Simulation summary

crystal & space group & system & method & remark & result & measured \\
\hline
Ba$_2$SrNa & F$\bar{4}$3m & - & WC & - & DOS near E$_F$ (about ±0.2 eV) 1.520 states/eV per atom & - \\
CaCu$_3$B & P4mm & - & r2SCAN & - & DOS near E$_F$ (about ±0.2 eV) 0.255 states/eV per atom & - \\
RbYSTe & R3m & - & vdW-DF-cx & - & average electron effective mass 0.52 m_e & - \\
YScCTe & P$\bar{6}$m2 & - & MS1 & - & DOS near E$_F$ (about ±0.2 eV) 0.170 states/eV per atom & - \\
LaCr2Si2C & P4/mmm & +1% uniaxial strain along [001], other dimensions held & HSE06 & - & min. optical phonon freq. at Γ (imag. as negative) 167.7 cm^-1 & - \\
ScAlPAs & Cc & - & r2SCAN & doubtful & hole eff. mass (directional harmonic avg.) 1.572 m_e & - \\
zinc blende beryllium selenide & F$\bar{4}$3m & +2.4% biaxial strain in the (111) plane & r2SCAN & - & calculated smallest direct gap 4.495 eV & unstrained BeSe (zincblende, F-43m): smallest direct gap = 5.5 eV (direct gap at zone centre) \\
Ti$_2$Cu$_3$Ga & P4/mmm & - & LDA & - & total magnetic moment per atom 0.00 μB/atom & - \\
MgBiSbF$_8$ & Cm & - & HSE06+D3(BJ) & - & calculated band gap E$_g$ 5.83 eV & - \\
Al$_5$Sb$_3$O$_3$ & Pmm2 & - & PBEsol & - & V/N 22.5 A^3/atom & - \\
V$_4$Cr & I4/m & - & PBEsol & without LO-TO splitting & highest optical phonon frequency at Γ 283 cm^-1 & - \\
Zn$_3$Ag & Cmmm & - & PBEsol & - & min. optical phonon freq. at Γ (imag. as negative) 72.18 cm^-1 & - \\